Within DFT (PBEsol), MnRhCoGa (space group F-43m, #216) is found to have a formation energy of -0.33 eV/atom.
Within DFT (r2SCAN), Pb3Ti2SnO9 (space group Cm, #8) is found to have a formation energy of -2.25 eV/atom.